Calculated properties

At the r2SCAN meta-GGA level, the (301) surface of MnPtO4 in I41md (remark: may be polar) shows a surface energy σ of 1.67 J/m².
According to r²SCAN+DMFT at 600 K with a fixed double counting, Mn2Pd9Sc in P4/mmm, no. 123 has a sensitivity of the electrical resistivity to a factor-of-ten decrease in the assumed scattering rate of 42 % and an electronic contribution to the thermal conductivity of the paramagnetic phase at 600 K (DMFT) of 20.3 W/(m K).
According to r²SCAN+rVV10, the (010) surface of KNaSb2Se4 in P2/c has a surface energy σ of 0.27 J/m².
According to r2SCAN meta-GGA, CoIrSc2 in Fm-3m, no. 225 has a mass per unit volume of 8.76 g/cm^3, a ΔE vs. competing phases of -27 meV per atom, an E_coh of 5.72 eV atom⁻¹ and a total density of states (TDOS) at EF of 0.27 per eV per atom.
At the HSE06 hybrid DFT level, B2S4W in R3m, no. 160 shows a calculated bandgap of 2.08 eV.
According to r²SCAN+rVV10, Cu2SiTe3 in Cmc21, no. 36 (temperature: 300) has a c-axis phonon thermal conductivity κph at T = 300 K (Boltzmann transport equation, r²SCAN meta-GGA) of 7.92 W/(m K).
According to Boltzmann equation in the hybrid HSE06, with Cu's mass set to 7, Cu2O11Ta4 in C2/c, no. 15 (temperature: 300, mass of: Cu, mass: 7.0) has an average lattice thermal conductivity at 300 K from the Boltzmann transport equation (HSE06, mass of one element changed) of 2.96 W/(m K), an average isotopically pure lattice thermal conductivity at 300 K (BTE, HSE06, atomic mass of one element changed) of 2.96 W/(m K), a mean relative phonon linewidth at 300 K (BTE, HSE06, one element's mass changed) of 3.06 %, a wave-like tunneling fraction of κL at 300 K from the HSE06 Boltzmann transport equation with one element's atomic mass altered of 21.85 %, a 4ph share of the total scattering rate of heat-carrying phonons at 300 K (HSE06 phonon BTE, mass substitution on one element) of 12.4 % and a MFP above which phonons carry half of the heat at 300 K (HSE06 Boltzmann transport, mass of one element altered) of 10.0 nm.
According to r²SCAN+D4, GeHfTe in P4/nmm, no. 129 has a K0 of 99 GPa.
According to HSE06 hybrid DFT, trirutile Cr2O6W (wavelength: 193) has a 193 nm refractive index calculated with the HSE06 hybrid functional of 2.20 and a birefringence Δn (λ = 193 nm, HSE06 bands) of 0.157.
According to GGA-PBEsol, a (3-1-21)-oriented surface of willemite (O4SiZn2) has a surface energy σ of 1.11 J/m².
According to r2SCAN meta-GGA, Mg4Pb3Tl in Im-3m, no. 229 has a second-highest principal plasma energy divided by the highest of 1, a solar absorptivity of a planar surface of 17 %, a visible light transmittance of a film 10 nm thick of 48 %, a plasmonic FOM (−Re ε/Im ε) at 800 nm of 3.63, a 800 nm reflectivity of 92 % and a polarised reflectance contrast ΔR at 800 nm of 0 points.
At the HSE06 hybrid DFT level, Ac3Al4LaO12 in Im-3m, no. 229 shows a ΔHf of -3.42 eV atom⁻¹.
At the r2SCAN meta-GGA level, CuMoO7W in P-1, no. 2 (remark: without LO-TO splitting) shows an ω_max(Γ) of 1021 cm-1.
At the r²SCAN+rVV10 level, Ba6SrBi3F8 in P4/mmm shows a mass per unit volume of 6.10 g/cm^3, a ΔE vs. competing phases of 10 meV per atom, an E_coh of 4.85 eV atom⁻¹ and a total density of states (TDOS) at EF of 0.15 per eV per atom.
At the r²SCAN+rVV10 level, the (110) surface of Li2AgSb in F-43m shows a surface energy σ of 0.67 J/m².
According to r2SCAN meta-GGA, Ga6Zn in R-3, no. 148 has a ΔHf of 0.15 eV atom⁻¹.
According to r2SCAN meta-GGA, FO5Ti4 in C2, no. 5 has a volume of 10.6 Å^3/atom.
At the SCAN level, Ru4Sc3Zr in Im-3m, no. 229 shows a mass per unit volume of 7.99 g/cm^3 and a total density of states (TDOS) at EF of 0.60 per eV per atom.
According to HSE06 with spin-orbit coupling where it matters, at 300 K, Li3P2Y in P-3m1, no. 164 has a density of states effective mass for electrons mde with the HSE06 hybrid functional of 0.91 m_e.
At the r²SCAN+U level, O6Sr3W in Pnma, no. 62 shows a volume of 14.3 Å^3/atom.
At the an independent-particle absorption spectrum (r²SCAN+rVV10, shifted to HSE06's gap) level, AlGa2LiTe3 in P2/c, no. 13 shows a calculated absorption onset relative to the band gap of 0.53 eV, an optical anisotropy Δn (589 nm) of 0.012 and a real part of the complex refractive index at 589 nm of 3.23.
At the r²SCAN+rVV10 level, Bi4PbSe in P3m1, no. 156 shows a volume of 33.8 Å^3/atom.
According to an independent-particle absorption spectrum (r²SCAN, shifted to HSE06's gap), orthorhombic CaHfO3 in Pnma, no. 62 has a calculated absorption onset relative to the band gap of 0.13 eV, an optical anisotropy Δn (589 nm) of 0.016 and a real part of the complex refractive index at 589 nm of 1.99.
At the r2SCAN meta-GGA level, NbS4W in P-6m2, no. 187 shows a polarised reflectance contrast ΔR at 633 nm of 12 points.
According to HSE06, with r²SCAN's spin-orbit correction, AlGe8As in R3m (wavelength: 940, thickness: 800, diameter: 10, bias: 2.8, gap: HSE06, bands: hse06) has a calculated bandgap of the photodiode absorber of 0.65 eV.
According to r²SCAN+rVV10, CdGe6Te7 in R3m has a κph,a (300 K, r2SCAN BTE) of 1.70 W/(m K), a phonon thermal conductivity along b at 300 K from r²SCAN Boltzmann transport calculations of 1.70 W/(m K), a c-axis phonon thermal conductivity κph at T = 300 K (Boltzmann transport equation, r²SCAN meta-GGA) of 0.63 W/(m K), a Λ50 at 300 K (phonon BTE, r2SCAN) of 6.7 nm, an isotope-pure κph at T = 300 K, averaged over directions (BTE, r2SCAN) of 1.36 W/(m K) and a τ_4ph⁻¹/τ_tot⁻¹ for heat-carrying modes (r2SCAN-BTE, T = 300 K) of 16.0 %.
According to r²SCAN+rVV10, a (100)-oriented surface of Cd4Li2MgSiTe8 in I-4m2, no. 119 has a surface energy σ of 0.32 J/m².
According to Boltzmann equation in r²SCAN+rVV10, with Mg's mass set to 9, Be3MgTe4 in P-43m, no. 215 (temperature: 300, mass of: Mg, mass: 9.0) has a wave-like tunneling fraction of the lattice thermal conductivity at 300 K from the Boltzmann transport equation in r2SCAN with the mass of one element altered of 0.86 %, a four-phonon scattering fraction for heat-carrying modes at 300 K from the Boltzmann transport equation with r2SCAN and an altered atomic mass for one element of 8.1 %, a phonon mean free path at 50% cumulative lattice thermal conductivity at 300 K (BTE, r2SCAN, one element's mass changed) of 77.9 nm, a BTE-calculated LTC along the a axis at 300 K using r2SCAN with one element assigned a different mass of 18.43 W/(m K), a κl,b (300 K, BTE, r2SCAN, mass substitution on one element) of 18.43 W/(m K) and a r²SCAN Boltzmann transport lattice thermal conductivity κ_lat along c at 300 K with an artificial mass for one element of 18.43 W/(m K).
At the optB86b-vdW level, Ge2Pt in Cmce, no. 64 shows a mass per unit volume of 10.74 g/cm^3, a ΔE vs. competing phases of 24 meV per atom and a total density of states (TDOS) at EF of 0.22 per eV per atom.
According to r2SCAN meta-GGA, Be2CGaTa3 in Fd-3m, no. 227 has a line resistivity at 8 nm linewidth and 300 K (square cross-section, r2SCAN) of 183.5 μΩ·cm.
According to r²SCAN+rVV10, InSbTe4 in C2/m, no. 12 has a net magnetization of 0.00 μB/atom.
At the Boltzmann equation in PET-MAD, on a structure that the potential relaxed and DFT didn't level, AlAuO2 in P63/mmc, no. 194 (temperature: 300) shows an isotropic average of the lattice thermal conductivity κl at 300 K from MLP-based BTE calculations of 43.01 W/(m K), a lattice contribution to the thermal conductivity at 300 K, maximum over all directions (Boltzmann transport, machine-learnt potential) of 43.58 W/(m K), a lattice thermal conductivity along the least conductive direction at 300 K (BTE, machine-learned potential) of 41.88 W/(m K), a ratio of κL along the most conductive direction to that along the least conductive at 300 K (Boltzmann transport, ML interatomic potential) of 1.04, an orientation-averaged phonon thermal conductivity at 300 K excluding phonon-isotope scattering (BTE with MLIP force constants) of 43.05 W/(m K) and a mean relative phonon linewidth at 300 K (BTE, machine-learning potential) of 0.76 %.